DFT results

## W2TiCN2 in Amm2, No. 38
rMS-RPBEl results
remark: doubtful: it includes the strain energy of another functional's geometry
formation energy: -0.37 eV/atom

## Al2La2S in R-3m, No. 166
hybrid DFT (HSE06) results
density of states within about 0.2 eV of the Fermi level: 0.298 states/eV per atom
shear modulus (Hill average): 49.25 GPa
Young's modulus (Hill average): 119.5 GPa
elastic constant C11: 154.2 GPa
elastic constant C12: 39.64 GPa
elastic constant C13: 41.54 GPa

## Co5AlTa2 in C222, No. 21
DFT-PBEsol results
bulk modulus: 229 GPa

## K2CaHfS4 in P2/m
DFT-PBEsol results
hole mass (harmonic mean over directions): 0.535 m_e
shear modulus (Hill average): 29.94 GPa
Young's modulus (Hill average): 73.91 GPa
Poisson's ratio (Hill average): 0.234
longitudinal speed of sound in a polycrystal: 4.830 km/s